{"formula": "amorphous In-Ga-Zn oxide (In:Ga:Zn = 1:1:4)", "case": "O atom (bonded to 4 Zn; 2.99 Å from the defect) at an O vacancy with one H 4.2 Å away (charge -1; as H on metal; the missing O was bonded to 4 Zn; the metals nearest to the vacant site are Zn at 1.5 Å, Zn at 1.7 Å, In at 2.1 Å, Zn at 2.7 Å and Zn at 3.3 Å)", "xc": "r2SCAN", "remark": "such values missed their lab check; a learned potential made the glass; it may ionize in a larger cell; metals trap two of the electrons, and in HSE06 such forms are almost never as stable as charge +1", "nuclear quadrupole coupling constant C_Q of ¹⁷O [MHz]": -2.20, "EFG asymmetry parameter η": 0.67}
{"formula": "a-GaZnO (Ga:Zn = 2:1)", "case": "O atom (bonded to 3 Ga at 1.89 to 2.08 Å), defect-free, quenched sample 7", "xc": "r²SCAN with semicore states", "remark": "such values missed their lab check; a learned potential made the glass", "nuclear quadrupole coupling constant C_Q of ¹⁷O [MHz]": 5.32}
{"formula": "a-InZnO (In:Zn = 2:1)", "case": "O atom (bonded to 2 In and 2 Zn at 1.96 to 2.35 Å), defect-free, quenched sample 5", "xc": "r²SCAN with semicore states", "remark": "such values missed their lab check; a learned potential made the glass", "nuclear quadrupole coupling constant C_Q of ¹⁷O [MHz]": -2.63}
{"formula": "amorphous indium gallium zinc oxide with an atomic ratio of In:Ga:Zn = 3:2:1", "case": "O atom (bonded to 2 In and 1 Ga; 3.99 Å from the defect) at interstitial H (charge +1; as a hydroxyl; nearest metals Ga at 2.4 Å, In at 2.6 Å, Ga at 2.7 Å, Ga at 2.7 Å and In at 3.2 Å)", "xc": "LAK on r²SCAN geometries", "remark": "such values missed their lab check; a learned potential made the glass; the sign means little, as η is near 1", "nuclear quadrupole coupling constant C_Q of ¹⁷O [MHz]": 4.76}
{"formula": "a-InGaZnO4 cooled at a rate of 3 × 10¹² K/s", "case": "O atom (bonded to 1 In, 1 Ga and 2 Zn; 2.81 Å from the defect) at an O vacancy (charge +2; the missing O was bonded to 1 Ga and 2 Zn; nearest metals Zn at 2.2 Å, Ga at 2.7 Å, Zn at 2.8 Å, Zn at 3.0 Å and Ga at 3.5 Å)", "xc": "HSE06 on r²SCAN geometries", "remark": "such values missed their lab check; a learned potential made the glass; includes a lasting rearrangement of the glass", "nuclear quadrupole coupling constant C_Q of ¹⁷O [MHz]": 4.26}
{"formula": "amorphous indium gallium zinc oxide with an atomic ratio of In:Ga:Zn = 2:1:3", "case": "O atom (bonded to 2 In, 1 Ga and 1 Zn; to 2 In, 1 Ga and 2 Zn without the defect; 2.77 Å from the defect) at an O vacancy holding one H (charge -1; as H on metal; the missing O was bonded to 1 In and 2 Zn; nearest metals Zn at 1.2 Å, In at 1.8 Å, Zn at 2.0 Å, Zn at 3.2 Å and Zn at 3.3 Å)", "xc": "r2SCAN", "remark": "such values missed their lab check; a learned potential made the glass; it may ionize in a larger cell; metals trap two of the electrons, and in HSE06 such forms are almost never as stable as charge +1", "nuclear quadrupole coupling constant C_Q of ¹⁷O [MHz]": -1.23, "EFG asymmetry parameter η": 0.84}
{"formula": "amorphous indium gallium zinc oxide with an atomic ratio of In:Ga:Zn = 2:1:2", "case": "O atom (bonded to 2 In and 1 Ga; 3.55 Å from the defect) at interstitial H (charge +1; as a hydroxyl; nearest metals Ga at 2.5 Å, Ga at 2.5 Å, Zn at 2.6 Å, In at 2.7 Å and In at 2.7 Å)", "xc": "LAK on r²SCAN geometries", "remark": "such values missed their lab check; a learned potential made the glass; includes a lasting rearrangement of the glass", "nuclear quadrupole coupling constant C_Q of ¹⁷O [MHz]": 4.61}
{"formula": "a-InGaO (In:Ga = 2:1)", "case": "O atom (bonded to 4 In at 2.16 to 2.30 Å), defect-free, quenched sample 6", "xc": "LAK on r²SCAN geometries", "remark": "such values missed their lab check; a learned potential made the glass", "nuclear quadrupole coupling constant C_Q of ¹⁷O [MHz]": 4.00}
{"formula": "amorphous indium gallium zinc oxide with an atomic ratio of In:Ga:Zn = 10:1:1", "case": "O atom (bonded to 2 In, 1 Ga and 1 Zn; 3.13 Å from the defect) at an O vacancy holding two H (charge +2; as one H on metal and a hydroxyl; the missing O was bonded to 2 Ga and 1 Zn; nearest metals Ga at 1.8 Å, Zn at 1.9 Å, Ga at 2.8 Å, Ga at 3.2 Å and In at 3.5 Å)", "xc": "r2SCAN", "remark": "such values missed their lab check; a learned potential made the glass", "nuclear quadrupole coupling constant C_Q of ¹⁷O [MHz]": 3.64, "EFG asymmetry parameter η": 0.83}
{"formula": "a-GaZnO (Ga:Zn = 5:1)", "case": "O atom (bonded to 2 Ga and 1 Zn; 2.75 Å from the defect) at interstitial H (charge -1; as H on metal; nearest metals Ga at 1.7 Å, Zn at 1.7 Å, Ga at 3.0 Å, Ga at 3.1 Å and Ga at 3.2 Å)", "xc": "HSE06 on r²SCAN geometries", "remark": "such values missed their lab check; a learned potential made the glass; usually not the lowest form at this charge; includes a lasting rearrangement of the glass", "nuclear quadrupole coupling constant C_Q of ¹⁷O [MHz]": 5.12}
{"formula": "a-InZnO (In:Zn = 1:1)", "case": "O atom (bonded to 3 In and 1 Zn at 1.98 to 2.24 Å), defect-free, quenched sample 6", "xc": "r²SCAN with semicore states", "remark": "such values missed their lab check; a learned potential made the glass", "nuclear quadrupole coupling constant C_Q of ¹⁷O [MHz]": 2.44}
{"formula": "a-InGaO (In:Ga = 1:1)", "case": "O atom (bonded to 2 In and 1 Ga; 3.31 Å from the defect) at an O vacancy (charge 0; the missing O was bonded to 1 In and 2 Ga; nearest metals Ga at 1.4 Å, In at 1.9 Å, Ga at 2.2 Å, In at 3.6 Å and Ga at 3.7 Å)", "xc": "HSE06 on r²SCAN geometries", "remark": "such values missed their lab check; a learned potential made the glass", "nuclear quadrupole coupling constant C_Q of ¹⁷O [MHz]": 5.42}
{"formula": "am-Ga2O3", "case": "O atom (bonded to 3 Ga; to 4 Ga without the defect; 2.45 Å from the defect) at an O vacancy with one H 2.4 Å away (charge -1; as H on metal; the missing O was bonded to 4 Ga; the metals nearest to the vacant site are Ga at 1.2 Å, Ga at 1.5 Å, Ga at 3.2 Å, Ga at 3.4 Å and Ga at 3.4 Å)", "xc": "r2SCAN", "remark": "such values missed their lab check; a learned potential made the glass; metals trap two of the electrons", "nuclear quadrupole coupling constant C_Q of ¹⁷O [MHz]": 5.33, "EFG asymmetry parameter η": 0.38}
{"formula": "a-InZnO (In:Zn = 5:1)", "case": "O atom (bonded to 3 In and 1 Zn at 2.06 to 2.21 Å), defect-free, quenched sample 5", "xc": "r²SCAN with semicore states", "remark": "such values missed their lab check; a learned potential made the glass", "nuclear quadrupole coupling constant C_Q of ¹⁷O [MHz]": 2.74}
{"formula": "a-InGaO (In:Ga = 1:2)", "case": "O atom (bonded to 1 In and 2 Ga; 3.32 Å from the defect) at an O vacancy (charge +2; the missing O was bonded to 3 Ga; nearest metals Ga at 2.1 Å, Ga at 2.4 Å, Ga at 2.5 Å, In at 3.2 Å and Ga at 3.3 Å)", "xc": "HSE06 on r²SCAN geometries", "remark": "such values missed their lab check; a learned potential made the glass", "nuclear quadrupole coupling constant C_Q of ¹⁷O [MHz]": 4.45}
{"formula": "amorphous In-Ga-Zn oxide (In:Ga:Zn = 1:3:6)", "case": "O atom (bonded to 4 Zn at 1.93 to 2.07 Å), defect-free, quenched sample 8", "xc": "r²SCAN with semicore states", "remark": "such values missed their lab check; a learned potential made the glass", "nuclear quadrupole coupling constant C_Q of ¹⁷O [MHz]": 1.00}
{"formula": "amorphous indium gallium zinc oxide with an atomic ratio of In:Ga:Zn = 1:4:1", "case": "O atom (bonded to 1 In and 3 Ga; 3.03 Å from the defect) at an O vacancy holding one H (charge +1; as H on metal; the missing O was bonded to 1 In and 2 Ga; nearest metals Ga at 2.1 Å, In at 2.5 Å, Ga at 2.6 Å, Ga at 3.2 Å and Ga at 3.4 Å)", "xc": "LAK on r²SCAN geometries", "remark": "such values missed their lab check; a learned potential made the glass", "nuclear quadrupole coupling constant C_Q of ¹⁷O [MHz]": 2.42}
{"formula": "amorphous indium gallium zinc oxide with an atomic ratio of In:Ga:Zn = 5:1:3", "case": "O atom (bonded to 1 In, 1 Ga and 2 Zn; 3.03 Å from the defect) at interstitial H (charge -1; as a hydroxyl; nearest metals Zn at 2.3 Å, Zn at 2.4 Å, In at 2.5 Å, Zn at 2.7 Å and Ga at 2.8 Å)", "xc": "r2SCAN", "remark": "such values missed their lab check; a learned potential made the glass; the structure isn't a minimum in HSE06; it may ionize in a larger cell; metals trap two of the electrons, and in HSE06 such forms are almost never as stable as charge +1; includes a lasting rearrangement of the glass", "nuclear quadrupole coupling constant C_Q of ¹⁷O [MHz]": -2.40, "EFG asymmetry parameter η": 0.58}
{"formula": "amorphous indium gallium zinc oxide with an atomic ratio of In:Ga:Zn = 1:3:2", "case": "O atom (bonded to 2 Ga and 1 Zn at 1.84 to 1.99 Å), defect-free, quenched sample 8", "xc": "LAK on r²SCAN geometries", "remark": "such values missed their lab check; a learned potential made the glass", "nuclear quadrupole coupling constant C_Q of ¹⁷O [MHz]": 3.79}
{"formula": "amorphous Ga-Zn oxide (Ga:Zn = 1:1)", "case": "O atom (bonded to 2 Ga and 1 Zn; 3.17 Å from the defect) (the higher in coupling of 2 such) at an O vacancy (charge +2; the missing O was bonded to 2 Ga and 1 Zn; nearest metals Ga at 1.9 Å, Zn at 2.0 Å, Ga at 2.7 Å, Ga at 3.3 Å and Zn at 3.4 Å)", "xc": "HSE06 on r²SCAN geometries", "remark": "such values missed their lab check; a learned potential made the glass", "nuclear quadrupole coupling constant C_Q of ¹⁷O [MHz]": 5.58}
{"formula": "a-InGaO (In:Ga = 1:5)", "case": "O atom (bonded to 3 Ga; 3.19 Å from the defect) at an O vacancy holding one H (charge +1; as H on metal; the missing O was bonded to 1 In and 2 Ga; nearest metals Ga at 1.6 Å, In at 2.3 Å, Ga at 2.7 Å, Ga at 2.9 Å and Ga at 3.2 Å)", "xc": "LAK on r²SCAN geometries", "remark": "such values missed their lab check; a learned potential made the glass; includes a lasting rearrangement of the glass", "nuclear quadrupole coupling constant C_Q of ¹⁷O [MHz]": 3.71}
{"formula": "amorphous indium gallium zinc oxide with an atomic ratio of In:Ga:Zn = 2:1:1", "case": "O atom (bonded to 4 In at 2.14 to 2.21 Å), defect-free, quenched sample 8", "xc": "LAK on r²SCAN geometries", "remark": "such values missed their lab check; a learned potential made the glass", "nuclear quadrupole coupling constant C_Q of ¹⁷O [MHz]": 1.26}
{"formula": "a-GaZnO (Ga:Zn = 1:2)", "case": "O atom (bonded to 2 Ga and 1 Zn; to 1 Ga and 2 Zn without the defect; 2.75 Å from the defect) at an O vacancy holding one H (charge +1; as H on metal; the missing O was bonded to 2 Ga and 1 Zn; nearest metals Zn at 1.9 Å, Ga at 2.0 Å, Ga at 2.4 Å, Zn at 3.2 Å and Ga at 3.3 Å)", "xc": "r2SCAN", "remark": "such values missed their lab check; a learned potential made the glass", "nuclear quadrupole coupling constant C_Q of ¹⁷O [MHz]": -3.29, "EFG asymmetry parameter η": 0.23}
{"formula": "a-InZnO (In:Zn = 1:3)", "case": "O atom (bonded to 1 In and 3 Zn; 3.37 Å from the defect) at an O vacancy (charge +2; the missing O was bonded to 4 Zn; nearest metals Zn at 2.2 Å, Zn at 2.4 Å, Zn at 2.5 Å, Zn at 2.8 Å and Zn at 3.5 Å)", "xc": "HSE06 on r²SCAN geometries", "remark": "such values missed their lab check; a learned potential made the glass", "nuclear quadrupole coupling constant C_Q of ¹⁷O [MHz]": 3.32}
{"formula": "amorphous In-Ga-Zn oxide (In:Ga:Zn = 3:1:1)", "case": "O atom (neighbours Ga at 1.84 Å (which has 4 O), In at 2.12 Å (5 O), In at 2.13 Å (6 O), In at 2.47 Å (6 O); 2.4 Å from the defect) at an O vacancy holding one H (charge +1; as H on metal; the missing O was bonded to 3 In; nearest metals In at 2.0 Å, In at 2.1 Å, In at 2.3 Å, Zn at 2.8 Å and Ga at 3.3 Å)", "xc": "HSE06 on r²SCAN geometries", "remark": "such values missed their lab check; a learned potential made the glass; includes a lasting rearrangement of the glass; the sign means little, as η is near 1", "nuclear quadrupole coupling constant C_Q of ¹⁷O [MHz]": 2.26, "EFG asymmetry parameter η": 0.93}
{"formula": "amorphous indium gallium zinc oxide with an atomic ratio of In:Ga:Zn = 1:1:2", "case": "O atom (neighbours Ga at 1.91 Å (which has 4 O), Zn at 1.94 Å (4 O), Zn at 1.99 Å (3 O), Zn at 2.13 Å (4 O); 2.28 Å from the defect) at an O vacancy (charge +2; the missing O was bonded to 1 Ga and 3 Zn; nearest metals Zn at 2.2 Å, Zn at 2.3 Å, Zn at 2.3 Å, Ga at 2.7 Å and Zn at 3.2 Å)", "xc": "r2SCAN", "remark": "such values missed their lab check; a learned potential made the glass; the sign means little, as η is near 1", "nuclear quadrupole coupling constant C_Q of ¹⁷O [MHz]": 2.07, "EFG asymmetry parameter η": 0.84}
{"formula": "amorphous In2O3", "case": "O atom (of a hydroxyl; neighbours In at 2.27 Å (which has 5 O), In at 2.30 Å (4 O), In at 2.31 Å (5 O); H at 0.985 Å; 0.99 Å from the defect) at an O vacancy holding two H (charge +2; as one H on metal and a hydroxyl; the missing O was bonded to 3 In; nearest metals In at 2.2 Å, In at 2.3 Å, In at 2.4 Å, In at 3.2 Å and In at 3.2 Å)", "xc": "r2SCAN", "remark": "such values missed their lab check; a learned potential made the glass", "nuclear quadrupole coupling constant C_Q of ¹⁷O [MHz]": -5.21, "EFG asymmetry parameter η": 0.27}
{"formula": "amorphous indium gallium zinc oxide with an atomic ratio of In:Ga:Zn = 2:3:1", "case": "O atom (bonded to 1 In and 2 Zn; 3.65 Å from the defect) at interstitial H (charge -1; as a hydroxyl; nearest metals Zn at 2.4 Å, Ga at 2.6 Å, In at 2.7 Å, In at 2.8 Å and Ga at 3.0 Å)", "xc": "LAK on r²SCAN geometries", "remark": "such values missed their lab check; a learned potential made the glass; it may ionize in a larger cell; metals trap two of the electrons, and in HSE06 such forms are almost never as stable as charge +1", "nuclear quadrupole coupling constant C_Q of ¹⁷O [MHz]": 3.55}
{"formula": "amorphous indium gallium zinc oxide with an atomic ratio of In:Ga:Zn = 5:1:6", "case": "O atom (bonded to 1 In and 3 Zn; 3.18 Å from the defect) at an O vacancy with one H 2.5 Å away (charge -1; as H on metal; the missing O was bonded to 3 In; the metals nearest to the vacant site are In at 1.9 Å, In at 2.2 Å, In at 2.4 Å, In at 2.5 Å and Ga at 3.6 Å)", "xc": "LAK on r²SCAN geometries", "remark": "such values missed their lab check; a learned potential made the glass; it may ionize in a larger cell; metals trap two of the electrons, and in HSE06 such forms are almost never as stable as charge +1; includes a lasting rearrangement of the glass", "nuclear quadrupole coupling constant C_Q of ¹⁷O [MHz]": -1.15}
{"formula": "amorphous indium gallium zinc oxide with an atomic ratio of In:Ga:Zn = 1:2:1", "case": "O atom (bonded to 2 Ga and 1 Zn; 3.19 Å from the defect) at an O vacancy (charge +2; the missing O was bonded to 1 In, 1 Ga and 1 Zn; nearest metals Zn at 2.5 Å, In at 2.8 Å, Ga at 2.9 Å, Ga at 3.2 Å and Zn at 3.3 Å)", "xc": "r2SCAN", "remark": "such values missed their lab check; a learned potential made the glass", "nuclear quadrupole coupling constant C_Q of ¹⁷O [MHz]": 3.77, "EFG asymmetry parameter η": 0.68}
{"formula": "amorphous indium gallium zinc oxide with an atomic ratio of In:Ga:Zn = 3:1:2", "case": "O atom (neighbours Zn at 1.86 Å (which has 4 O), Zn at 1.95 Å (4 O), Zn at 1.99 Å (4 O), In at 2.45 Å (4 O); 3.61 Å from the defect) at an O vacancy with one H 2.1 Å away (charge -1; as H on metal; the missing O was bonded to 3 In; the metals nearest to the vacant site are In at 1.8 Å, In at 2.1 Å, In at 2.5 Å, In at 3.7 Å and In at 3.7 Å)", "xc": "LAK on r²SCAN geometries", "remark": "such values missed their lab check; a learned potential made the glass; the structure isn't a minimum in HSE06; it may ionize in a larger cell; metals trap two of the electrons, and in HSE06 such forms are almost never as stable as charge +1", "nuclear quadrupole coupling constant C_Q of ¹⁷O [MHz]": 1.57, "EFG asymmetry parameter η": 0.69}
{"formula": "a-InZnO (In:Zn = 1:2)", "case": "O atom (bonded to 2 In and 2 Zn; 3.82 Å from the defect) at interstitial H (charge -1; as a hydroxyl; nearest metals Zn at 2.4 Å, Zn at 2.4 Å, Zn at 2.4 Å, Zn at 2.4 Å and In at 2.5 Å)", "xc": "HSE06 on r²SCAN geometries", "remark": "such values missed their lab check; a learned potential made the glass; it may ionize in a larger cell; metals trap two of the electrons, and in HSE06 such forms are almost never as stable as charge +1", "nuclear quadrupole coupling constant C_Q of ¹⁷O [MHz]": -2.41}